an adatom of Pd on free-standing monolayer 1T-HfSe2 by HSE (remark: a hybrid suits the metal reservoir poorly; not checked against measurements) => formation energy for charge state q = 0, with μ_Pd from face-centered cubic Pd 0.24 eV
Cs adatom on free-standing monolayer 2H-MoS$_{2}$ by r2SCAN+rVV10 (remark: depends on the cell's size; not checked against measurements) => neutral-state formation energy with body-centred cubic cesium as the reference phase -1.54 eV
free-standing 2H-WSe$_{2}$ ML with Co at one W site and an H atom adsorbed beside it by r2SCAN+rVV10 (remark: not checked against measurements) => formation energy when neutral (from hcp Co, H2 gas and bcc W) 3.03 eV
free-standing 2H-WS$_{2}$ monolayer containing Te_S next to V_S in the opposite S sublayer by HSE (remark: a lower bound, as the guest's own compounds aren't counted; not checked against measurements) => zero-charge defect formation energy, tungsten-rich growth conditions, solid Te as reference phase 1.71 eV, zero-charge defect formation energy, sulfur-rich growth conditions, solid Te as reference phase 4.45 eV